According to r²SCAN+rVV10, the reaction O-Hf(C5H5)(NMe2)2* + N2H4 → O-Hf(C5H5)(NMe2)(NHNH2)* + HNMe2 (co-reactant's ligand exchange; following O-H* + HfCp(NMe2)3 → O-Hf(C5H5)(NMe2)2* + HNMe2; the grafted Hf is bonded to one O of the surface) on low-cristobalite SiO₂(101) with 4.9 single silanol groups per square nanometre (in-plane supercell area 1.63 nm²) has a Hf-N bond length of the newly formed bond in the product of 2.07 Å and a H-O bond length of the newly formed bond in the product of 1.00 Å.